Relaxed structures from a DFT study of the aqueous cleavage of the Si-O bond of SiF3-OH by H3PO4; 3 further explicit waters

They can include metastable forms and fragments. Learned potentials proposed many of the starting structures.

The reactants' complex (3 F, 10 H, 8 O, 1 P and 1 Si atoms, singlet), relaxed in B3LYP-D4 in a continuum of water:
23
pbc="F F F"
F 3.137 2.957 0.524
Si 2.034 1.815 0.548
F 2.81 0.456 0.858
F 1.15 2.106 1.836
O 1.243 1.808 -0.819
O 0.556 -2.48 -0.529
P -0.403 -1.255 -0.55
O -1.804 -1.92 -0.733
O -0.316 -0.634 0.899
O -0.082 -0.225 -1.59
O -2.023 1.364 1.187
O 3.044 -1.923 -0.919
O -3.722 -0.261 -0.311
H 0.7 1.006 -1.152
H 1.547 -2.274 -0.675
H -2.599 -1.282 -0.615
H -0.933 0.146 1.057
H -1.704 2.189 0.786
H -2.268 1.598 2.097
H 3.267 -1.17 -0.345
H 3.644 -2.636 -0.646
H -3.247 0.43 0.206
H -4.031 0.186 -1.115

The products' complex (3 F, 10 H, 8 O, 1 P and 1 Si atoms, singlet), relaxed in B3LYP-D4 in a continuum of water:
23
pbc="F F F"
F -3.524 -0.643 -1.639
Si -2.154 -1.047 -0.927
F -2.633 -1.737 0.411
F -1.517 -2.066 -1.955
O 0.042 -1.887 0.287
O -0.16 2.451 -0.253
P -0.651 1.558 -1.429
O 0.572 0.937 -2.179
O -1.342 0.315 -0.684
O -1.573 2.253 -2.341
O -0.135 -0.493 2.638
O 1.397 1.347 1.462
O 2.16 -0.309 -0.561
H 0.867 -1.499 -0.082
H 0.47 2.034 0.443
H 1.251 0.442 -1.604
H 0.179 -2.846 0.292
H -0.143 -1.079 1.843
H -1.052 -0.196 2.744
H 1.872 1.928 2.074
H 0.838 0.727 2.013
H 2.148 0.291 0.224
H 3.089 -0.48 -0.779

An intermediate (3 F, 10 H, 8 O, 1 P and 1 Si atoms, singlet), relaxed in B3LYP-D4 in a continuum of water:
23
pbc="F F F"
F 0.002 2.435 -2.433
Si 0.357 0.916 -1.943
F 0.234 1.424 -0.334
F 0.469 0.43 -3.554
O 1.915 0.411 -1.625
O -2.84 -1.602 -1.441
P -1.693 -0.899 -0.617
O -0.811 -1.846 0.122
O -0.969 -0.126 -1.751
O -2.451 0.107 0.317
O 2.782 -0.184 0.865
O 0.676 -0.966 2.01
O -0.882 1.167 2.178
H 2.377 0.005 -2.374
H -3.423 -2.186 -0.925
H 0.162 -0.137 2.244
H 0.113 -1.393 1.269
H 3.449 -0.887 0.796
H 2.517 0.03 -0.068
H 1.57 -0.656 1.559
H -1.22 1.602 2.978
H -0.419 1.85 1.66
H -1.915 0.508 1.067

An intermediate (3 F, 10 H, 8 O, 1 P and 1 Si atoms, singlet), relaxed in B3LYP-D4 in a continuum of water:
23
pbc="F F F"
F -1.347 2.214 0.308
Si -1.432 0.593 -0.032
F -1.586 0.824 -1.691
F -3.077 0.534 0.209
O -1.249 0.149 1.773
O 2.249 -0.021 -1.643
P 1.448 -0.525 -0.396
O 0.304 0.478 -0.114
O 0.915 -1.918 -0.547
O 2.501 -0.362 0.758
O 0.528 0.524 -3.514
O 1.117 0.256 2.954
O -1.546 -1.277 -0.319
H -0.366 0.245 2.246
H -1.972 0.384 2.377
H 2.08 -0.172 1.647
H -0.647 -1.728 -0.469
H 1.645 0.157 -2.443
H 0.335 -0.216 -4.112
H 1.177 -0.359 3.705
H 1.357 1.127 3.313
H -2.149 -1.546 -1.032
H -0.283 0.639 -2.978

An intermediate (3 F, 10 H, 8 O, 1 P and 1 Si atoms, singlet), relaxed in B3LYP-D4 in a continuum of water:
23
pbc="F F F"
F 2.802 -2.117 -0.429
Si 2.797 -0.603 0.211
F 4.288 -0.884 0.912
F 3.415 0.597 -0.698
O 2.091 -0.303 1.655
O -0.856 -1.598 -0.081
P 0.047 -1.106 -1.247
O 0.514 -2.372 -2.05
O -0.763 -0.312 -2.278
O 1.224 -0.312 -0.711
O -1.631 2.315 0.898
O -2.464 1.321 -1.511
O -0.666 -0.012 1.897
H 1.125 -0.133 1.696
H -0.848 -0.998 0.758
H 1.304 -2.806 -1.671
H -1.499 0.381 -1.929
H -2.327 2.767 1.403
H -0.929 2.978 0.786
H -3.316 0.882 -1.361
H -2.199 1.701 -0.634
H -1.049 0.864 1.633
H -1.059 -0.249 2.752

An intermediate (3 F, 10 H, 8 O, 1 P and 1 Si atoms, singlet), relaxed in B3LYP-D4 in a continuum of water:
23
pbc="F F F"
F -2.194 0.44 -2.015
Si -1.118 0.918 -0.911
F -0.236 2.267 -1.053
F -2.29 1.728 -0.038
O 0.168 0.116 -1.97
O -0.827 -0.134 0.328
P 0.201 -0.832 1.288
O 1.451 0.121 1.378
O 0.514 -2.217 0.863
O -0.457 -0.753 2.698
O -2.064 1.27 2.841
O 2.628 0.485 -0.993
O 0.124 -2.448 -1.861
H 1.115 0.314 -1.715
H -1.675 2.059 3.252
H 1.99 0.224 0.541
H 0.235 -2.528 -0.882
H -2.21 1.516 1.907
H -1.069 0.058 2.827
H 3.276 -0.181 -1.281
H 3.063 1.345 -1.116
H 0.106 -0.908 -2.025
H -0.731 -2.858 -2.062
